First-principles data

| crystal | symmetry | method | cell volume per atom [Å³/atom] |
|---|---|---|---|
| Ca2FeN2 | I4/mmm | r2SCAN meta-GGA | 15.7 |